DFT results

crystal & symmetry & theory & remark & result \\
\hline
In0.4375Ga0.5625P/GaAs0.9375P0.0625 on GaAs0.9375P0.0625(001) & - & HSE06 + spin-orbit coupling & - & band offset CBM(GaAs0.9375P0.0625) − CBM(In0.4375Ga0.5625P) -0.155 eV; band offset VBM(In0.4375Ga0.5625P) − VBM(GaAs0.9375P0.0625) -0.444 eV; computed Eg(In0.4375Ga0.5625P) 1.98 eV; computed Eg(GaAs0.9375P0.0625) 1.38 eV \\
orthorhombic GeSe(001)/orthorhombic MoO3(100) interface & - & r2SCAN+rVV10 with HSE06 band edges & - & band offset VBM(GeSe) − VBM(MoO3) 3.10 eV; band offset CBM(GeSe) − CBM(MoO3) 1.23 eV \\
rhombohedral Sb2Te3(0001) on cubic Xe(111) & - & r2SCAN+rVV10 & - & work of separation W_sep 0.168 J/m^2; shortest distance across the interface 4.38 Å; interface dipole 0.128 eV \\
1L-PtSe2/Rh(110) & - & r2SCAN+rVV10 with HSE06 band edges & this method failed a lab check: a barrier's change between two contacts, against spectra & Schottky barrier height for electrons 1.04 eV; Schottky barrier height for holes 0.702 eV \\
cubic PdAs2(110) contact on InSe(0001) [P63/mmc] & - & r2SCAN+rVV10 with HSE06 band edges & this method failed a lab check: a barrier's change between two metals on one substrate & Schottky barrier height for electrons 0.0511 eV; Schottky barrier height for holes 1.07 eV \\
orthorhombic CrB(111) on rhombohedral KPrTe2(0001) & - & r2SCAN+rVV10 & - & shortest distance across the interface 3.14 Å; interface dipole 2.69 eV \\
hexagonal LiPd(10-10) on rhombohedral CsICl2(01-12) & - & r2SCAN+rVV10 & - & shortest distance across the interface 2.20 Å; interface dipole -0.541 eV \\
junction between GaAs and ZnTe0.25Se0.75, strained to GaAs (110) & - & HSE06 + spin-orbit coupling & - & band offset VBM(GaAs) − VBM(ZnSe0.75Te0.25) 0.480 eV; computed Eg(GaAs) 1.30 eV; computed Eg(ZnSe0.75Te0.25) 1.95 eV \\
Fm-3m TiN(100) on Fd-3m Si(100) & - & r2SCAN+rVV10 & - & shortest distance across the interface 1.84 Å; interface dipole -1.95 eV \\
cubic CoSi(100) on orthorhombic Ba2PdF6(100) & - & r2SCAN+rVV10 & this method failed a lab check: work of separation & work of separation W_sep 1.04 J/m^2 \\
CaPdCu4 & P-6m2 & r²SCAN & - & bulk modulus 110 GPa \\
cubic HfPdSn(110)/cubic CdTe(110) interface & - & r2SCAN+rVV10 with HSE06 band edges & - & band offset VBM(HfPdSn) − VBM(CdTe) 0.926 eV; band offset CBM(HfPdSn) − CBM(CdTe) 0.215 eV \\